We ran DFT (PBE) on D022 TaPd3 [I4/mmm] and found that its net magnetic moment μ is 0.0 μB per atom. We ran r²SCAN0 on gadolinium orthoferrite (GdFeO3) [Pnma, No. 62] (remark: in its own antiferromagnetic order) and found that its net magnetic moment μ is 0.0 μB per atom. Experiment gives it a saturation moment per atom of 0.0098 μB (orthoferrite, in a saturating field, weak ferromagnetic moment of canted antiferromagnet). When rock salt YbP is calculated with HSEsol, the net magnetic moment μ is 0.4 μB per atom. We ran r²SCANh on MnGeP2 [I-42d] (remark: in its own antiferromagnetic order) and found that its net magnetic moment μ is 0.0 μB per atom. We ran revPBE+D3 on blue vitriol (CuSO$_4$·5H$_2$O) and found that its net magnetic moment μ is 0.0 μB per atom. When CeB$_6$ [Pm$\bar{3}$m, #221] is calculated with SCAN (remark: in its own antiferromagnetic order), the net magnetic moment μ is 0.0 μB per atom. We ran DFT (PBEsol) on linnaeite (Co$_3$S$_4$) and found that its net magnetic moment μ is 0.0 μB per atom. When HgCr$_2$Se$_4$ [Fd$\bar{3}$m, #227] is calculated with rVV10, the net magnetic moment μ is 0.9 μB per atom. Experimentally, it has a saturation moment per atom of 0.8 μB (spinel).